Within r²SCAN, CrRh$_{6}$Al (P4/mmm) is found to have a volume of 13.6 A^3/atom.

ErFe4Al8 (I4/mmm) was studied in r²SCAN, where its total moment (4f moments not included) equals 6.97 μB per formula unit, its magnetization excluding 4f moments equals 0.43 T and its degree of spin polarisation at the Fermi energy in per cent (4f moments omitted) equals -45.